An isolated sheet of BiInSb2Te6 was studied in PBEsol (remark: doubtful), where its electron affinity (EA) equals 4.8 eV. Within MS2, a (001) film of SiO2 (about 9 Å thick, with Se for the outermost O) is found to have an electron affinity (EA) of 3.9 eV. A sheet of Bi4O4Cl3Br (Amm2) (2 layers) was studied in PBE+D3(BJ), where its electron affinity (EA) equals 4.8 eV. the (0 1 0) GaAlIn3P5 surface (Cm, monoclinic) (8.1 Å film) was studied in AM05, where its electron affinity (EA) equals 3.9 eV. An isolated sheet of MoWS4 was studied in PBE, where its electron affinity (EA) equals 3.9 eV. An isolated sheet of IrBr3 (C2/m, monoclinic) (1 layer) was studied in LDA, where its electron affinity (EA) equals 4.2 eV. the (10-10) Na3As-type Li3P surface (10.9 Å film) was studied in HSE06, where its electron affinity (EA) equals 3.2 eV. A sheet of InI (Cmcm) (3 layers) was studied in PBE0@PBE, where its electron affinity (EA) equals 2.7 eV. The (11-20) surface of Pb2SnCd2S5 (R3m) (4.0 Å film) was studied in PBEsol, where its electron affinity (EA) equals 3.2 eV. the (11-20) In5PAsSb3 surface (R3m, rhombohedral) (8.9 Å film) was studied in PBEsol, where its electron affinity (EA) equals 4.0 eV. the (1 0 0) AlGaO3 surface (Pmn2_1, orthorhombic) (6.1 Å film) was studied in PBE+D3(BJ) (remark: doubtful: the cells may differ in a second way, such as a distortion that only some of them made, so their differences needn't come from the stated change), where its electron affinity (EA) equals 4.1 eV. The (010) surface of BaH2 (Pnma) (4.1 Å film) was studied in PBEsol, where its electron affinity (EA) equals 1.6 eV. Within HSE06@PBE, the (11-20) Tl3AsSe3 surface (R3m, rhombohedral) (4.9 Å film) is found to have an electron affinity (EA) of 2.6 eV. The (11-20) surface of MgZnTe2 (R3m) (4.4 Å film) was studied in PBE, where its electron affinity (EA) equals 2.6 eV. the (0 0 1) VCa2N3 surface (C2/c, monoclinic) (5.7 Å film) was studied in PBEsol, where its electron affinity (EA) equals 2.8 eV. the (1 1 0) PtSnTe4 surface (Imma, orthorhombic) (11.4 Å film) was studied in PBEsol, where its electron affinity (EA) equals 4.8 eV. An isolated sheet of Sn3PbO4 (Pmm2, orthorhombic) (2 layers) was studied in revPBE+D3(BJ) (remark: doubtful), where its electron affinity (EA) equals 3.5 eV. Within r²SCAN, Te at the I position in a sheet of NbS2I2 (25% Te) is found to have an electron affinity (EA) of 5.3 eV. The (110) surface of rock-salt PbSe (Fm-3m) (17.6 Å film) was studied in PBE, where its electron affinity (EA) equals 3.9 eV. In the lab, PbSe (Fm-3m) shows an electron affinity of 4.2 eV. Within PBE, the (001) surface of GeSiO4 (C2) (19.0 Å film) is found to have an electron affinity (EA) of 4.9 eV. An isolated sheet of Bi2SbAsS3Te3 was studied in PBE (remark: doubtful), where its electron affinity (EA) equals 5.2 eV. Within optB88-vdW, the (110) surface of CsSc3Au2Te6 (C2/m) (8.0 Å film) is found to have an electron affinity (EA) of 4.2 eV. Within PBE, the (100) surface of Zn5Se4Te (I-4m2) (4.1 Å film) is found to have an electron affinity (EA) of 3.4 eV. An isolated sheet of Bi3Sb3Se3TeS5 was studied in PBEsol (remark: doubtful), where its electron affinity (EA) equals 4.9 eV. A neutral S vacancy in a sheet of WS2 (36-atom cell) was studied in HSE06, where its electron affinity (EA) equals 4.1 eV. Within PBE, the (100) surface of rutile GeO2 (P42/mnm) (11.1 Å film) is found to have an electron affinity (EA) of 6.6 eV. the (1 1 0) NbNO surface (I4_1md, tetragonal) (9.7 Å film) was studied in LAK, where its electron affinity (EA) equals 4.5 eV. the (0 0 1) trirutile TiLi2F6 surface (8.9 Å film) was studied in LDA, where its electron affinity (EA) equals 3.7 eV. the (0 1 0) PtPdRb4C4 surface (C2/m, monoclinic) (5.3 Å film) was studied in r²SCAN, where its electron affinity (EA) equals 0.4 eV. Within LDA, the (11-20) ZnCdMg2O4 surface (P3m1, trigonal) (6.6 Å film) is found to have an electron affinity (EA) of 4.2 eV. Within PBE, the (0 1 0) Al2GaP3 surface (Cc, monoclinic) (11.7 Å film) is found to have an electron affinity (EA) of 4.4 eV. Within LDA, a sheet of BiSbSeTe2 (C2/m) (1 layer) is found to have an electron affinity (EA) of 4.6 eV.